ReFe [C2/m]; PBEsol; average nearest-neighbor distance at the 12-coordinate Re site 2.600 angstrom
Rh12V3Zr [Im-3m, #229]; PBEsol; formation enthalpy -0.46 eV atom⁻¹
calcium thioaluminate (CaAl2S4) [I422, #97], -1.6% uniaxial strain along [100]; LDA (remark: doubtful); orientationally averaged effective hole mass (harmonic average) 1.066 mₑ
Hg3Ta [P-6m2, #187], on the lattice of TaAu3; PET-OMat-S (machine-learned potential); single-crystal elastic constant C44 61.72 GPa; Poisson's ratio (Voigt–Reuss–Hill average) 0.393; longitudinal sound speed in the polycrystalline material 3.825 km/s; transverse wave speed cT in a polycrystalline solid 1.609 km/s; ΘD (elastic) 206.4 K
ordered SnWS1.5Se2.5 [P3m1, #156]; rev-vdW-DF2; average volume per atom 22.2 A^3/atom
C2H7ClN4O5 [P2_1/c, #14], at 2 GPa; PET-OMat-S+D3(BJ) (machine-learned potential); lowest Γ-point phonon frequency excluding acoustic modes (imaginary reported as negative) 59.56 cm⁻¹
PbCd3SSe3 [P3m1]; HSE06; computed lowest direct band-gap energy E_dir 1.987 eV; orientationally averaged effective hole mass (harmonic average) 0.789 mₑ
Ni2Mo2W [I4mm, #107], -0.8% uniaxial strain along [001]; WC; density of states within about 0.2 eV of the Fermi energy 0.356 states/eV per atom
Pt2SnTiS8 [P2/m, #10]; revTPSS (remark: doubtful: it includes the strain energy of another functional's geometry); formation enthalpy -0.56 eV atom⁻¹
KSeO4 [P-1], +2.25% uniaxial strain along [100]; HSE06; lattice parameter a 5.520 angstrom; unit-cell edge length b 6.220 angstrom; length of lattice vector c 6.907 angstrom; ρ 2.742 g/cm³; mean nearest-neighbor separation 1.769 angstrom; smallest first-neighbour distance of oxygen 1.448 angstrom
indium sesquiselenide (In2Se3) [R-3m, #166], at 2 GPa; r2SCAN (remark: doubtful); density of states within about 0.2 eV of the Fermi energy 0.842 states/eV per atom
Co3Rh [Imm2, #44]; LDA; orbital moment m_orb of the most strongly magnetic element 0.069 Bohr magnetons